DFT results

Crystal, Space group, System, Functional, Remark, Substitutional energy [eV]
Cd7S6Se, P1, "Hg substituting for Cd (site 4 of 7), 1 in 14", DFT-PBEsol, -, 0.9
Ti6Na2O13, C2/m, "Pb(Na) defect, sublattice concentration 1/4", DFT-r2SCAN, -, 2.5
AlIn2As3, P6_3mc, "Sn(In) defect (site 1 of 2), sublattice concentration 1/16", DFT-PBEsol, doubtful, 0.7
CrMnPd6, P4/mmm, "Fe substituting for Mn, 1 in 4", DFT-r2SCAN, -, 0.9
PbBa4SeI2, P2/m, "S(I) defect (site 1 of 2), sublattice concentration 1/8", DFT-PBEsol, -, -0.1
Zn4Cu3Ag, P4/mmm, "Au(Cu) defect (site 3 of 3), sublattice concentration 1/12", DFT-PBEsol, -, -0.2
SnGe4Si, Pm, "In(Sn) defect (next to 3 Ge and 1 Si), sublattice concentration 1/4", PET-MAD-S 1.6 (machine-learned potential), -, 0.1
Ga2PAs, Pm, "Sn(P) defect (site 1 of 4), sublattice concentration 1/8", DFT-r2SCAN, -, 2.1
Pt6Ba2BGe, R-3m, "Cl(B) defect, sublattice concentration 1/4", DFT-r2SCAN, -, 2.4
Th3N4, R-3m, "La(Th) defect (4-fold site), sublattice concentration 1/21", DFT-PBEsol, -, 1.8
D022 NbAl3, I4/mmm, "Cd substituting for Al (site 2 of 2), 1 in 27", AM05, doubtful: it includes the strain energy of another functional's geometry, 1.1
Ga2Ru2YC, P4/mmm, "Ag(Ru) defect, sublattice concentration 1/8", DFT (LDA), doubtful: it includes the strain energy of another functional's geometry, 2.5